Simulation summary

## La-Ag-Tl-Cd compound La2Ag4TlCd in P4/mmm
r2SCAN meta-GGA results
remark: without LO-TO splitting
highest zone-center phonon frequency: 135 cm-1